* YbPdIr in Imma: SCAN (remark: doubtful: the cell and its end members may not have kept one structure) mixing enthalpy with respect to Fd-3m YbIr2 and Fd-3m YbPd2 29.56 meV/atom
* rhombohedral Yb2PdIr3 in R-3m, #166: r2SCAN-L (remark: doubtful: the cell and its end members may not have kept one structure) mixing enthalpy with respect to Fd-3m YbIr2 and Fd-3m YbPd2 21.73 meV/atom